Computed values

r²SCAN+rVV10 gives single Ca atom on freestanding monolayer 1H-WSe2 with one W and three adjacent Se atoms removed from the upper face (where it lands from above) a Ca Bader charge of 1.40 e, a local magnetic moment on the Ca atom from Hirshfeld partitioning of 0.00 μB, a total spin moment M_tot of 0.0 μB, a shortest calcium–selenium distance of 2.70 Å and a shortest calcium–tungsten distance of 3.14 Å. r2SCAN gives Ca on Ga's site next to F on N's site in wurtzite GaN (space group P63mc) (charge +1, atom: Ca with 3 N at 2.21 to 2.24 Å and 1 F at 2.22 Å, part of the defect) a Ca Bader charge q (ground state) of 1.46 e. r2SCAN gives a complex of a Ca-on-Ga substitution and the Ga self-interstitial in beta-gallium(III) oxide (charge 0, on the Ga site with 6 O at 1.94 to 2.07 Å, atom: Ca with 6 O at 2.17 to 2.32 Å, part of the defect) a Ca Bader charge q (ground state) of 1.56 e. r2SCAN gives Ca diffusion via vacancies in RhAl (rhodium aluminide) (space group Pm-3m) (on Rh's site, paired with a vacancy of Rh) a Bader charge on Ca at the saddle point of 1.10 e, a μ(Ca) at the transition state of 0 μB, a relaxation volume ΔV_rel at the transition state of 16.7 Å³, a shortest Ca-Al interatomic distance at the saddle point of 2.71 Å and a shortest Ca-Rh interatomic distance at the saddle point of 2.94 Å.